Simulation summary

r2SCAN + spin-orbit coupling run on Rb2SF6 (No. 225) finished: valence-band spin splitting Δv = 0.00 meV, valence-band spin-splitting strength αv = 0.00 eV Å, spin-splitting energy ΔE (CB) = 0.00 meV, SOC-induced spin-splitting parameter α (conduction band) = 0.00 eV Å
r2SCAN + spin-orbit coupling run on BiAuS2 (No. 166) finished: valence-band spin splitting Δv = 0.00 meV, valence-band spin-splitting strength αv = 0.00 eV Å, spin-splitting energy ΔE (CB) = 0.00 meV, SOC-induced spin-splitting parameter α (conduction band) = 0.00 eV Å
r2SCAN + spin-orbit coupling run on SOBr2 (No. 29) finished: valence-band spin splitting Δv = 0.00 meV, spin-splitting energy ΔE (CB) = 2 meV
r2SCAN + spin-orbit coupling run on TiO2 (No. 62) finished: valence-band spin splitting Δv = 0.00 meV, valence-band spin-splitting strength αv = 0.00 eV Å, spin-splitting energy ΔE (CB) = 0.00 meV, SOC-induced spin-splitting parameter α (conduction band) = 0.00 eV Å
r2SCAN + spin-orbit coupling run on Na4Se3S (No. 156) finished: valence-band spin splitting Δv = 0.00 meV, spin-splitting energy ΔE (CB) = 0.00 meV, SOC-induced spin-splitting parameter α (conduction band) = 0.09 eV Å
r2SCAN + spin-orbit coupling run on C5H6AgClN4O6 (No. 2) finished: valence-band spin splitting Δv = 0.00 meV, valence-band spin-splitting strength αv = 0.00 eV Å, spin-splitting energy ΔE (CB) = 0.00 meV, SOC-induced spin-splitting parameter α (conduction band) = 0.00 eV Å
r2SCAN + spin-orbit coupling run on BaCu2Se2 (No. 62) finished: valence-band spin splitting Δv = 0.00 meV, valence-band spin-splitting strength αv = 0.00 eV Å, spin-splitting energy ΔE (CB) = 0.00 meV, SOC-induced spin-splitting parameter α (conduction band) = 0.00 eV Å
r2SCAN + spin-orbit coupling run on Li2BaGeTeS3 (No. 8) finished: valence-band spin splitting Δv = 12 meV, valence-band spin-splitting strength αv = 0.21 eV Å, spin-splitting energy ΔE (CB) = 0.00 meV, SOC-induced spin-splitting parameter α (conduction band) = 0.14 eV Å
r2SCAN + spin-orbit coupling run on PbTaSbO6 (P-31c) finished: valence-band spin splitting Δv = 0.00 meV, valence-band spin-splitting strength αv = 0.00 eV Å, spin-splitting energy ΔE (CB) = 0.00 meV, SOC-induced spin-splitting parameter α (conduction band) = 0.00 eV Å
r2SCAN + spin-orbit coupling run on BaAg2ZrF8 (No. 10) finished: valence-band spin splitting Δv = 0.00 meV, valence-band spin-splitting strength αv = 0.00 eV Å, spin-splitting energy ΔE (CB) = 0.00 meV, SOC-induced spin-splitting parameter α (conduction band) = 0.00 eV Å
r2SCAN + spin-orbit coupling run on Tl2HgSiS4 (I-42m) finished: valence-band spin splitting Δv = 0.00 meV, spin-splitting energy ΔE (CB) = 6 meV, SOC-induced spin-splitting parameter α (conduction band) = 0.14 eV Å
r2SCAN + spin-orbit coupling run on K2Pd(OH)6 (No. 148) finished: valence-band spin splitting Δv = 0.00 meV, valence-band spin-splitting strength αv = 0.00 eV Å, spin-splitting energy ΔE (CB) = 0.00 meV, SOC-induced spin-splitting parameter α (conduction band) = 0.00 eV Å